[r2SCAN+rVV10 on r2SCAN geometries] Si0.5Ge0.5(100)-(2×1), with one H on each dimer atom, one impact of a neutral 25 eV Ar atom, incident along the normal, aimed at a point 0.1 Å from the highest Si atom, on a line that passes 0.50 Å from H 1.4 Å above the top and 0.10 Å from Si at the top, slab at 0 K (remark: not checked against measurements; a longer run might end differently; not converged with the k-mesh; one trajectory, not a mean): post-impact energy of the relaxed slab and all species leaving it, kinetic energy excluded, with respect to the original slab and the isolated projectile = 6.81 eV
[PBEsol on r2SCAN geometries] pristine Si(100) in the p(2×2) asymmetric-dimer structure, one impact of a neutral 25 eV Xe atom, θi = 0° from the normal, aim point 0.1 Å off the topmost Si, impact parameter b = 0.10 Å (top Si) and 1.82 Å (Si, 1.4 Å deep), T_slab = 0 K (remark: not checked against measurements; the slab is thin for this impact; not converged with the k-mesh; one trajectory, not a mean): post-impact energy of the relaxed slab and all species leaving it, kinetic energy excluded, with respect to the original slab and the isolated projectile = 4.31 eV
[RPBE on r2SCAN geometries] α-quartz SiO2(0001), 9.7 geminal silanols/nm², after OH → Cl exchange of 6.3 per nm², one impact of a neutral 50 eV Ar atom, incident along the surface normal, on a trajectory passing 1.52 Å from the Cl atom 0.7 Å above the top and 1.33 Å from the O atom 2.2 Å below the top, substrate at 0 K (remark: not checked against measurements; one trajectory, not a mean): ΔE_lasting = E(relaxed slab with Ar) + E(whatever left it, at rest) − E(untouched slab) − E(free Ar) = 4.39 eV